Computed values

Q: What does HSE06-D3(BJ)//r²SCAN+rVV10 with a ωB97M-V cluster correction give for the etch step (*Si)3CF + HF(g) → (*Si)2CHF + *SiF (HF breaking the C-Si back bond) on 4H-SiC(000-1):F (1 F per top C) (0.98 nm² cell) (remark: not checked against measurements; on the hexagonally stacked one of this polytype's two terraces; other bonds change too)?
A: The product energy relative to the separated reactants is 2.60 eV.